Simulation summary

r²SCAN gives C_i near the SiO2/4H-SiC(1-100) interface (1.0 Å into the amorphous SiO2 from interface 2, bonded to 1 C + 3 Si at charge +2, bonded to 1 C + 2 Si at charge -2) (remark: one site in one model; a metastable level in HSE06; its depth differs with its charge; the same calculation in HSE06 missed its lab check) a thermodynamic transition level ε(+2/+1) relative to the 4H-SiC valence band maximum of 0.01 eV.